DFT results

| compound | theory | remark | heat of reaction at 298 K (ΔH, negative if exothermic) [kJ/mol] |
|---|---|---|---|
| gas-phase reaction HfBr4 + NH3 → HfBr3(NH2) + HBr | CCSD(T)//PBE0-D3(BJ) | not checked against measurements | 73.9 |